At the r²SCAN level, ScRh₃Si₇ [R-3c] shows an elastic constant (C11) of 307 GPa, an elastic constant (C12) of 102 GPa, an elastic constant (C13) of 109 GPa, an elastic constant (C33) of 300 GPa, an elastic constant (C44) of 113 GPa and an elastic constant (C14) of -3.8 GPa.

According to r²SCAN, Ti8BiSb2 [C2/m] has an elastic constant (C46) of -0.2 GPa.

At the r2SCAN+rVV10 level, ZrF₄·3H₂O [P-1] shows an elastic constant (C24) of 17.2 GPa, an elastic constant (C25) of -2.9 GPa, an elastic constant (C26) of 6.1 GPa, an elastic constant (C34) of 19.6 GPa, an elastic constant (C35) of -1.4 GPa and an elastic constant (C36) of 11.1 GPa.

According to r2SCAN+rVV10, C₃₂H₂₀N₄ [P-1] has an elastic constant (C11) of 21.8 GPa, an elastic constant (C12) of 11.9 GPa, an elastic constant (C13) of 14.5 GPa, an elastic constant (C22) of 21.5 GPa, an elastic constant (C23) of 12.4 GPa and an elastic constant (C33) of 19.0 GPa.

According to r²SCAN, InAl₂P₃ [Cc] has an elastic constant (C46) of -13.6 GPa.

According to r²SCAN, GdMoO4Br [P-1] has an elastic constant (C11) of 102 GPa, an elastic constant (C12) of 19.4 GPa, an elastic constant (C13) of 41.8 GPa, an elastic constant (C22) of 126 GPa, an elastic constant (C23) of 20.0 GPa and an elastic constant (C33) of 112 GPa.

According to r²SCAN, YScCu [P-62m] has an elastic constant (C11) of 91.7 GPa, an elastic constant (C12) of 73.0 GPa, an elastic constant (C13) of 42.6 GPa, an elastic constant (C33) of 113 GPa and an elastic constant (C44) of 48.4 GPa.

At the r²SCAN level, YMnC₂ [Amm2] shows an elastic constant (C44) of 122 GPa, an elastic constant (C55) of 83.0 GPa and an elastic constant (C66) of 87.7 GPa.

According to r2SCAN+rVV10, Sr₂LaIr [Amm2] has an elastic constant (C44) of 19.2 GPa, an elastic constant (C55) of 5.5 GPa and an elastic constant (C66) of 11.9 GPa.

At the r2SCAN+rVV10 level, LaYPSe [R3m] shows an elastic constant (C11) of 144 GPa, an elastic constant (C12) of 41.2 GPa, an elastic constant (C13) of 60.1 GPa, an elastic constant (C33) of 126 GPa, an elastic constant (C44) of 67.6 GPa and an elastic constant (C14) of 24.4 GPa.

At the r²SCAN level, ScPd₂AgGa₂ [P-3m1] shows an elastic constant (C11) of 221 GPa, an elastic constant (C12) of 111 GPa, an elastic constant (C13) of 84.6 GPa, an elastic constant (C33) of 137 GPa, an elastic constant (C44) of 38.7 GPa and an elastic constant (C14) of 23.7 GPa.

At the r²SCAN level, Cu₂GeSe₄ [I-42m] shows an elastic constant (C11) of 44.4 GPa, an elastic constant (C12) of 32.2 GPa, an elastic constant (C13) of 40.7 GPa, an elastic constant (C33) of 60.2 GPa, an elastic constant (C44) of 18.8 GPa and an elastic constant (C66) of 17.9 GPa.